Calculated properties

## unsupported (001) nanosheet comprising 6 cationic layers of m-ZrO2 (P21/c), dopants in the surface cation layer: 1 Al for Zr and 1 interstitial H in a bare 2×1 cell of 54 Å²
LDA on r2SCAN+rVV10 geometries results
remark: the same calculation in r2SCAN+rVV10 missed its lab check; includes a lasting rearrangement of the host
dopant segregation energy referenced to the central layers of the film (negative values favour segregation): -1.523 eV per Al